r2SCAN+rVV10 gives CaZrCl6 in C2/m an energy cost of exfoliation per unit area (ΔE_exf) of 11.8 meV/Å^2, an exfoliation energy E_exf of 59 meV/atom, an ionisation energy I of the free-standing layer of 8.18 eV, an electron affinity of the monolayer of 4.37 eV and an out-of-plane distance between a layer's outermost nuclei of 3.48 angstrom. r2SCAN meta-GGA gives the (041) Tm2ReB6 surface in Pbam (B-terminated, with 2 B beneath) a mean in-plane tensile surface stress of 2.6 N/m. r2SCAN meta-GGA gives the (110) cubic antiperovskite Ca3GeO surface in Pm-3m (terminated by half a plane of Ca, with CaGeO beneath) (remark: The ionisation energy lies outside the usual range, so it may be wrong) a surface energy per unit area of 0.84 J/m². HSE06 hybrid DFT gives the C-C pair (C_N–C_N) in sinoite (Si2N2O) a (+2/0) transition level above the valence band of 0.61 eV, a (+2/0) transition level below the conduction band of 6.00 eV, a (0/-1) acceptor level above the valence band of 2.49 eV, a (0/-1) acceptor level below the conduction band of 4.12 eV, a (-1/-2) double acceptor level above the valence band of 3.69 eV and a (-1/-2) double acceptor level below the conduction band of 2.91 eV.